Sn5Pb3O12 (No. 1)
functional: r2SCAN meta-GGA
remark: doubtful
mh* (harmonic average over directions): 1.487 m_0

MgGeO3 (No. 12)
functional: DFT (PBEsol)
mh* (harmonic average over directions): 2.878 m_0
modulus of rigidity (Hill average): 71.07 GPa
Hill Young's modulus EH: 179.8 GPa
isotropic Poisson ratio (VRH): 0.265
polycrystalline P-wave velocity: 7.086 km/s
lab value: MgGeO3 (ilmenite structure, R-3): longitudinal speed of sound 7.97 km/s (polycrystal)

ScIn2AlN4 (No. 38)
functional: DFT-LDA
remark: doubtful
mh* (harmonic average over directions): 1.137 m_0

Mg2SrBr6 (No. 189)
functional: r2SCAN meta-GGA
remark: doubtful
mh* (harmonic average over directions): 0.862 m_0

In2GeF4 (No. 139)
functional: DFT-LDA
mh* (harmonic average over directions): 2.091 m_0
modulus of rigidity (Hill average): 20.57 GPa
Hill Young's modulus EH: 53.45 GPa
c11: 75.43 GPa
c12: 51.93 GPa

NaLiCdO2 (C2/m)
functional: r2SCAN+D3(BJ)
remark: doubtful
mh* (harmonic average over directions): 0.940 m_0

BaO4Br2 (No. 68)
functional: PBEsol+D3(BJ)
remark: doubtful: it relaxed to a cell whose proportions differ from the given one's by over 8%
mh* (harmonic average over directions): 1.829 m_0

La2TaVO8 (I-4m2)
functional: DFT (PBEsol)
remark: doubtful
mh* (harmonic average over directions): 1.656 m_0

BaZrN2 (I-42d)
functional: GLLB-SC
mh* (harmonic average over directions): 1.035 m_0

InGa5P3As3 (No. 156)
functional: WC
mh* (harmonic average over directions): 0.157 m_0

Sr4Br7Cl (No. 6)
functional: DFT (PBEsol)
mh* (harmonic average over directions): 1.311 m_0
modulus of rigidity (Hill average): 9.61 GPa
Hill Young's modulus EH: 24.78 GPa
maximum phonon frequency at Γ (simulation cell): 178.4 cm^-1
mixing energy relative to SrBr2 and SrCl2 in the Pnma structure: 2.496 meV/atom
isotropic Poisson ratio (VRH): 0.289

GaAl2P2Sb (No. 44)
functional: LAK
remark: doubtful
mh* (harmonic average over directions): 0.260 m_0

K3Nb2BiO9 (No. 164)
functional: r2SCAN meta-GGA
remark: doubtful
mh* (harmonic average over directions): 1.428 m_0

Pb4Te2BrCl3 (No. 8)
functional: rSCAN
mh* (harmonic average over directions): 0.900 m_0

CsSnCO3F (No. 187)
functional: r2SCAN meta-GGA
mh* (harmonic average over directions): 0.602 m_0

As2SSe2 (No. 166)
functional: r2SCAN+D3(BJ)
mh* (harmonic average over directions): 0.456 m_0